Mg₄W₂O₉ (C2/c, monoclinic)
functional: r2SCAN+U
mean Bader charge (Mg): 1.76 e
mean Bader charge (W): 2.83 e
mean Bader charge (O): -1.41 e

CuZnNiF6 (P42nm)
functional: r2SCAN+U
mean Bader charge (Cu): 1.47 e
mean Bader charge (Zn): 1.54 e
mean Bader charge (Ni): 1.51 e
mean Bader charge (F): -0.75 e